Calculated properties

## W-site Cu in amorphous W2N, averaged over sites
RPBE on r²SCAN geometries results
remark: not checked against measurements; a learned potential made the glass; only 2 sites gave a value; sites were chosen for an easy hop of the host's atom
vacancy-mediated migration barrier into an adjacent W vacancy: 0.31 eV
vacancy-hop activation energy relative to W self-diffusion (migration barrier difference minus binding energy): -0.89 eV

## W-site Na in amorphous WN, averaged over sites
PBEsol on r²SCAN geometries results
remark: not checked against measurements; a learned potential made the glass; only 1 site gave a value; sites were chosen for an easy hop of the host's atom
vacancy-mediated migration barrier into an adjacent W vacancy: 0.07 eV
vacancy-hop activation energy relative to W self-diffusion (migration barrier difference minus binding energy): -1.36 eV

## W-site Pd in amorphous WN, averaged over sites
DFT-r2SCAN results
remark: not checked against measurements; a learned potential made the glass; some hops don't start from their lowest state; sites were chosen for an easy hop of the host's atom
vacancy-mediated migration barrier into an adjacent W vacancy: 0.11 eV

## W-site Au in amorphous W2C, averaged over sites
RPBE on r²SCAN geometries results
remark: not checked against measurements; a learned potential made the glass; some hops end in hardly any well; only 2 sites gave a value; sites were chosen for an easy hop of the host's atom
vacancy-mediated migration barrier into an adjacent W vacancy: 0.55 eV

## Pd on W's site in amorphous W2N, mean over sites
RPBE on r²SCAN geometries results
remark: not checked against measurements; a learned potential made the glass; some hops end in hardly any well; sites were chosen for an easy hop of the host's atom
vacancy-mediated migration barrier into an adjacent W vacancy: 0.98 eV
vacancy-hop activation energy relative to W self-diffusion (migration barrier difference minus binding energy): -0.66 eV

## W-site Cu in amorphous W2C, averaged over sites
DFT-r2SCAN results
remark: not checked against measurements; a learned potential made the glass; some hops end in hardly any well; sites were chosen for an easy hop of the host's atom
vacancy-mediated migration barrier into an adjacent W vacancy: 0.27 eV

## W-site Cu in amorphous WSi2, averaged over sites
PBEsol on r²SCAN geometries results
remark: not checked against measurements; a learned potential made the glass; sites were chosen for an easy hop of the host's atom
vacancy-mediated migration barrier into an adjacent W vacancy: 0.76 eV

## W-site Rh in amorphous W50Si20N30, averaged over sites
RPBE on r²SCAN geometries results
remark: not checked against measurements; a learned potential made the glass; other atoms move most in some hops; some hops don't start from their lowest state; sites were chosen for an easy hop of the host's atom
vacancy-mediated migration barrier into an adjacent W vacancy: 0.59 eV

## W-site Ge in amorphous W2N, averaged over sites
RPBE on r²SCAN geometries results
remark: not checked against measurements; a learned potential made the glass; some hops end in hardly any well; only 1 site gave a value; sites were chosen for an easy hop of the host's atom
vacancy-mediated migration barrier into an adjacent W vacancy: 2.36 eV
vacancy-hop activation energy relative to W self-diffusion (migration barrier difference minus binding energy): -0.69 eV

## W-site Hf in amorphous W2N, averaged over sites
RPBE on r²SCAN geometries results
remark: not checked against measurements; a learned potential made the glass; some hops don't start from their lowest state; sites were chosen for an easy hop of the host's atom
vacancy-mediated migration barrier into an adjacent W vacancy: 0.74 eV

## W-site Cu in amorphous W50Si20N30, averaged over sites
PBEsol on r²SCAN geometries results
remark: not checked against measurements; a learned potential made the glass; the glass settled further at some sites; sites were chosen for an easy hop of the host's atom
vacancy-mediated migration barrier into an adjacent W vacancy: 0.34 eV

## W-site Au in amorphous W2N, averaged over sites
RPBE on r²SCAN geometries results
remark: not checked against measurements; a learned potential made the glass; some hops end in hardly any well; only 2 sites gave a value; sites were chosen for an easy hop of the host's atom
vacancy-mediated migration barrier into an adjacent W vacancy: 0.34 eV
vacancy-hop activation energy relative to W self-diffusion (migration barrier difference minus binding energy): -1.25 eV

## W-site Rh in amorphous W4N, averaged over sites
DFT-r2SCAN results
remark: not checked against measurements; a learned potential made the glass; other atoms move most in some hops; sites were chosen for an easy hop of the host's atom
vacancy-mediated migration barrier into an adjacent W vacancy: 0.62 eV

## W-site Ir in amorphous W2N, averaged over sites
PBEsol on r²SCAN geometries results
remark: not checked against measurements; a learned potential made the glass; some hops end in hardly any well; sites were chosen for an easy hop of the host's atom
vacancy-mediated migration barrier into an adjacent W vacancy: 1.60 eV

## W-site Pt in amorphous W2N, averaged over sites
DFT-r2SCAN results
remark: not checked against measurements; a learned potential made the glass; some hops end in hardly any well; sites were chosen for an easy hop of the host's atom
vacancy-mediated migration barrier into an adjacent W vacancy: 1.16 eV